First-principles data

Calculations on cubic InPt4Y in F-43m, cubic with GAM yield a computed VBM–CBM gap of 0.00 eV.
Calculations on SrZrSO6 in P312 with DD-r2SCANH yield a computed VBM–CBM gap of 5.42 eV.
With hybrid DFT (HSE06), we obtain for rhombohedral In4Ba3O9 in R-3, rhombohedral (at the lattice parameters of Ba3Sc4O9) a computed VBM–CBM gap of 3.50 eV.
With TASK, we obtain for cubic MgCaGe in F-43m, cubic a computed VBM–CBM gap of 1.29 eV.